r2SCAN+rVV10 gives La8GeTe4S3 (R-3m) a worst-axis ρ0λ of 54.4 ×10⁻¹⁶ Ω m².